DFT results

MnNi5Ga2 (Fmmm); DFT (PBEsol); cell volume per atom: 11.3 Å^3/atom
HfNbS2Te2 (P2/m), sheet, 1 layer; DFT (r2SCAN); workfunction: 4.78 eV
orthorhombic perovskite BaTiO₃, neutral O vacancy (V_O) (next to 2 Ti), 30-atom cell, from the pure elements; SevenNet-l3i5 (machine-learned potential); formation energy E_f: 5.29 eV
LaIrSb (P31m, No. 157); BLYP; D(E) averaged from about 0.4 eV below to about 0.4 eV above E_F: 0.563 states/eV per atom
CaZr₅N₆ (C2/m, No. 12); PET-MAD-S 1.6 (machine-learned potential) (remark: without LO-TO splitting); ω_max(Γ): 532 cm^-1
Ba₃Sc₂NbO₉ (P3̄m1, No. 164), neutral Ba vacancy (V_Ba) (site 1 of 2), 30-atom cell, from the pure elements; hybrid DFT (HSE06) (remark: doubtful: it includes the strain energy of another functional's geometry); formation energy E_f: 10.68 eV
NaBi3O4Br2 (Amm2), (110) surface, 7.8 Å film; DFT (r2SCAN); electron affinity: 2.91 eV
CsTaP₂O₈ (C2/m, No. 12), O-site Cl (Cl_O) (site 2 of 3), 1 in 24; DFT (r2SCAN); lattice parameter a: 8.835 angstrom; b-axis lattice constant: 5.313 angstrom; c: 8.862 angstrom; average nearest-neighbor distance at the doped site: 2.029 angstrom; ΔV/V (per-atom volumes): 2.131 %
CuAgSb₂S₄ (Pmn2₁, No. 31); DFT (PBEsol); hole effective mass m_h* harmonically averaged over directions: 1.817 mₑ; formation energy referenced to the Pnma phases of CuSbS₂ and AgSbS₂: 6.122 meV atom⁻¹
La2FeCoO6 (R-3); hybrid DFT (HSE06); calculated bandgap: 3.08 eV
Ni₈Si (I4/mmm, No. 139), neutral Ni vacancy (V_Ni) (next to 11 Ni and 1 Si), 27-atom cell; DFT (r2SCAN); D(E) averaged from about 0.4 eV below to about 0.4 eV above E_F: 1.000 states/eV per atom; degree of spin polarisation around E_F: -56.37 %; net μ_spin per cell: 11.14 Bohr magnetons; maximum local spin moment: 0.584 Bohr magnetons
CsRbAg₆S₄ (C2/m, No. 12); DFT (r2SCAN); hole effective mass m_h* harmonically averaged over directions: 0.616 mₑ; G_Hill: 7.51 GPa; Hill Young's modulus E_H: 18.86 GPa; Poisson's ratio (Hill): 0.255; polycrystalline longitudinal elastic wave velocity v_l: 2.242 km/s; speed of sound (shear waves, polycrystal): 1.285 km/s
PdCr₂Te₄ (I4₁/amd, No. 141), Cr-site Mn (Mn_Cr), 1 in 8; DFT (r2SCAN); substitution energy: -0.25 eV
Hf2TaSe6 (R-3), sheet, 2 layers; r²SCAN+rVV10; workfunction: 5.02 eV
GaAlNAs (110) surface (P222₁, No. 17), 3.6 Å film; DFT (LDA); ionization potential (IP): 5.60 eV
WPd₃Cu₂ (110) surface (P4/mmm, No. 123), 3.9 Å film; r²SCAN+SOC; workfunction: 4.81 eV
CuSO₄ (101) surface (P4̄2c, No. 112), 11.8 Å film; HSEsol; magnetic moment per atom: 0.17 μB per atom
Ca₃Ni₂Zn₂Sb₄ (P3̄m1, No. 164), neutral Sb vacancy (V_Sb) (4-fold site), 33-atom cell; DFT (r2SCAN); D(E) averaged from about 0.4 eV below to about 0.4 eV above E_F: 0.466 states/eV per atom
LaInOSe2 (P4/nmm), (101) surface, 7.8 Å film; DFT (PBEsol); surface formation energy: 0.50 J/m^2
Ba₂IrPdIn₄ (010) surface (Amm2, No. 38), 11.3 Å film; DFT (PBEsol); D(E) averaged from about 0.2 eV below to about 0.2 eV above E_F: 0.584 states/eV per atom
CrFe2Al (P4/mmm), neutral Al-on-Cr antisite, 32-atom cell, from the pure elements; r²SCAN+rVV10 (remark: doubtful: the cells may be in different spin or electronic states, so their differences needn't come from the stated change); formation energy E_f: -1.74 eV
HgGeSe (P3m1), (11-20) surface, 3.9 Å film; MS0; electron affinity: 3.89 eV
chalcopyrite CuGaSe2 (I-42d), Mo substituting for Ga, 25% Mo; DFT (r2SCAN); calculated highest occupied to lowest unoccupied eigenvalue gap: 0.017 eV
Sc₄InN₃ (P6₃/mmc, No. 194), neutral native Sc interstitial (Scᵢ), 48-atom cell, from the pure elements; r²SCAN+SOC (remark: doubtful: it includes the strain energy of another functional's geometry); formation energy E_f: 2.89 eV